Task: estimate the MEAM (force field) result for FeCo8Ni3 [P-31m].
Answer: single-crystal elastic constant C44 78.30 GPa, Poisson's ratio from the Hill-averaged bulk and shear moduli 0.320, aggregate compressional wave velocity VP 6.095 km/s, polycrystalline transverse sound velocity 3.134 km/s and Debye temperature ΘD from the average sound velocity 468.4 K

Task: estimate the HSE06 result for monoclinic MnAuO3 (manganese gold oxide) [P2_1/m, #11] (remark: not the ground state).
Answer: electron effective mass 1.03 m₀

Q: What does PET-OMat-S (machine-learned potential) give for hexagonal ZrCrGe (zirconium chromium germanide) [P-62m, #189]?
A: The single-crystal elastic constant C44 is 111.4 GPa, the Poisson's ratio from the Hill-averaged bulk and shear moduli is 0.280, the aggregate compressional wave velocity VP is 5.737 km/s, the polycrystalline transverse sound velocity is 3.173 km/s and the Debye temperature ΘD from the average sound velocity is 412.9 K.

Task: estimate the r2SCAN result for tetragonal Ba2SrLu2O5Te [I4/mmm, #139].
Answer: volume 19.8 Å³ per atom

Q: What does PBEsol+DMFT give for an orthorhombic Ti3C2N(010) slab [Immm, #71] (thickness t = 4.3 Å)?
A: The largest paramagnetic-state d-shell local moment at long times is 0.079 μ_B, the highest instantaneous on-site magnetic moment of the d electrons is 1.485 μ_B and the m*/m_band is 1.136.

Task: estimate the PBEsol result for TaMoN2 [P-3m1].
Answer: a-axis lattice constant 2.867 angstrom, c lattice constant 5.741 angstrom, D_calc 12.39 g/cm3, average nearest-neighbor distance 2.186 angstrom and minimum nearest-neighbour distance 2.181 angstrom

Task: estimate the HSE06 result for Ba3Sr5Ca2Zn2 [Imm2].
Answer: DOS within ~0.4 eV of EF 0.972 states/eV per atom and energy of mixing ΔE_mix (reference states: Ba4CaZn and Sr4CaZn, both in space group P4/mmm) -5.561 meV atom⁻¹

Task: estimate the HSE12s result for a tetragonal KNaLaNbO5(100) slab [P4/nmm, #129] (thickness t = 5.8 Å).
Answer: E_vac − E_CBM 1.92 eV

Q: What does PBEsol0 give for monoclinic Li2Al2SeS3 [C2, #5]?
A: The calculated bandgap is 4.93 eV.

Q: What does vdW-DF-C09 give for the (11-20) surface of rhombohedral silver indium selenide (AgInSe2) [R3m, #160] (thickness t = 6.5 Å)?
A: The E_vac − E_CBM is 4.60 eV.

Task: estimate the HSE06 result for NbPdSi [P-62m].
Answer: DOS within ~0.2 eV of EF 0.647 states/eV per atom

Q: What does HISS give for tetragonal intermetallic Rh4Co5 [I4/mmm, #139]?
A: The magnetization M is 1.60 μ_B/atom.